## ScNiRhPt (Pmmm)
DFT-r2SCAN results
Sc 3d partial density of states at the Fermi level per eV per Sc atom: 0.39
Ni 3d partial density of states at the Fermi level per eV per Ni atom: 0.69
Rh 4d partial density of states at the Fermi level per eV per Rh atom: 0.62
Pt 5d partial density of states at the Fermi level per eV per Pt atom: 0.27